rhombohedral Bi2Se3 (R-3m), Nb on Bi's site by HSE06 hybrid DFT (remark: spin-orbit coupling matters here, and is left out; less sure for a partly filled d or f shell; this method missed its lab check) => E(2+/+) - E_VBM 0.62 eV, E_CBM - E(2+/+) 0.22 eV
ordered Mg0.25Zn0.75Se (No. 215), interstitial B (B_i), ordered alloy by DD-RSH-CAM (remark: a lower state may be missing; this method missed its lab check) => E(3+/+) - E_VBM 1.42 eV, E_CBM - E(3+/+) 1.95 eV, E(+/0) - E_VBM 2.52 eV, E_CBM - E(+/0) 0.85 eV, E(0/-) - E_VBM 2.83 eV, E_CBM - E(0/-) 0.54 eV
4H-SiC (P63mc), S on C's site next to interstitial N, on the hexagonal site of C, net spin 1 μB at charge 0 and 0 μB at charge -1, in a metastable form at charge -1 by r2SCAN meta-GGA (remark: one charge is never the lowest (negative U); one charge would lose its carrier to a band; this method missed its lab check) => E(0/-) - E_VBM 2.69 eV, E_CBM - E(0/-) -0.08 eV
ordered In0.5Al0.5P (No. 115), As substituting for In (As_In) by DD-RSH-CAM (remark: a charge may not be stable) => E(0/-) - E_VBM 2.19 eV, E_CBM - E(0/-) 0.19 eV, E(-/2-) - E_VBM 2.20 eV, E_CBM - E(-/2-) 0.18 eV
substitutional Bi on the Mo site in freestanding 2H-MoSe2 monolayer by r²SCAN+rVV10 (remark: such values missed their lab check) => E(+/0) - E_VBM 0.08 eV, E_CBM - E(+/0) 1.49 eV, charge-state transition energy E(+1/0) on the absolute vacuum scale -5.50 eV, E(0/-) - E_VBM 0.85 eV, E_CBM - E(0/-) 0.72 eV, charge-state transition energy E(0/-1) on the absolute vacuum scale -4.73 eV
baddeleyite-type HfO2, interstitial H adjacent to In substituting for Hf (H_i–In_Hf), spin magnetic moments of 1 and 0 μB in charge states +1 and 0, respectively by DD-r²SCAN (remark: the host itself traps this carrier about as well) => E(+/0) - E_VBM 0.83 eV, E_CBM - E(+/0) 5.75 eV
ordered Hf0.5Zr0.5O2 (No. 7), Y substituting for Zr adjacent to Ta substituting for Hf (Y_Zr–Ta_Hf), ordered alloy, lowest-energy configuration for each charge state by r2SCAN meta-GGA (remark: not checked against measurements) => E(0/-) - E_VBM 4.05 eV, pressure derivative of the (0/-1) level position above the valence-band maximum 13 meV/GPa, pressure coefficient of the (0/-1) transition level relative to the conduction band, as depth below the CBM 0 meV/GPa
2H-AlN, W substituting for Al (W_Al), spin magnetic moments of 4 and 5 μB in charge states -1 and -2, respectively by HISS (remark: this method missed its lab check) => E(-/2-) - E_VBM 5.76 eV, E_CBM - E(-/2-) 0.86 eV
wurtzite GaN (No. 186), Nb substituting for Ga (Nb_Ga), minimum-energy configuration at every charge state by HSE06 hybrid DFT (remark: not checked against measurements) => E(2+/+) - E_VBM 2.35 eV, pressure derivative of the (+2/+1) level position above the valence-band maximum -4 meV/GPa, pressure coefficient of the (+2/+1) transition level relative to the conduction band, as depth below the CBM 42 meV/GPa
wurtzite ZnO (No. 186), interstitial Pt (Pt_i) by DD-RSH-CAM (remark: a lower state may be missing; spin-orbit coupling matters here, and is left out; less sure for a partly filled d or f shell; the host's gap may be too wide; this method missed its lab check) => E(2+/+) - E_VBM 1.79 eV, E_CBM - E(2+/+) 2.15 eV, E(+/0) - E_VBM 2.49 eV, E_CBM - E(+/0) 1.45 eV
Hf on Mo's site beside O on S's site in free-standing monolayer 2H-MoS2 by HSE06 hybrid DFT (remark: such values missed their lab check) => E(+/0) - E_VBM -0.03 eV, E_CBM - E(+/0) 2.25 eV, charge-state transition energy E(+1/0) on the absolute vacuum scale -6.40 eV, E(0/-) - E_VBM 0.93 eV, E_CBM - E(0/-) 1.30 eV, charge-state transition energy E(0/-1) on the absolute vacuum scale -5.45 eV
beta-Ga2O3 (No. 12), O monovacancy adjacent to Zr substituting for Ga (V_O–Zr_Ga), Ga site: 6-fold O coordination, mean distance 2.00 Å, O site: 3-fold Ga coordination, mean distance 1.87 Å, net moment 0 μB (q = +1) and 1 μB (q = 0) by DD-r²SCAN (remark: the pair isn't bound at some charges) => E(+/0) - E_VBM 4.79 eV, E_CBM - E(+/0) 0.75 eV
ordered Mg0.75Cd0.25Te (No. 215), interstitial Pt (Pt_i), ordered alloy by HSE06 hybrid DFT (remark: a lower state may be missing; spin-orbit coupling matters here, and is left out; less sure for a partly filled d or f shell; a charge may not be stable; the host's gap may be too narrow; this method missed its lab check) => E(2+/+) - E_VBM 0.05 eV, E_CBM - E(2+/+) 2.70 eV
paratellurite (TeO2), interstitial Zn (Zn_i) by DD-RSH-CAM (remark: a lower state may be missing; the host's gap may be too wide; this method missed its lab check) => E(0/2-) - E_VBM 3.43 eV, E_CBM - E(0/2-) 1.54 eV
CaF2 (Fm-3m), vacancy of Ca, net spin 1 μB at charge +1 and 0 μB at charge 0 by DD-r²SCAN => E(+/0) - E_VBM 3.17 eV, E_CBM - E(+/0) 9.59 eV
rutile GeO2 (P42/mnm), Pt on Ge's site by G0W0@r²SCAN + r²SCAN relaxation energies (remark: spin-orbit coupling matters here, and is left out; less sure for a partly filled d or f shell; the host's gap may be too narrow; not converged with the cell's size; not checked against measurements) => E(+/0) - E_VBM 0.74 eV